r²SCAN+rVV10 run on CdZnAs4 in F222, (010) surface (remark: may be polar) finished: specific surface energy = 1.00 J m-2
r2SCAN run on cubic Ba₆PbO₈(100) surface in Fm3̄m finished: specific surface energy = 0.42 J m-2
r²SCAN+rVV10 run on orthorhombic ordered In₀.₂Ga₀.₈S(010) surface in Pnnm finished: specific surface energy = 0.50 J m-2
PBEsol run on tetragonal Sc₂Ti₂ReIn(001) surface in P4/mmm finished: specific surface energy = 1.43 J m-2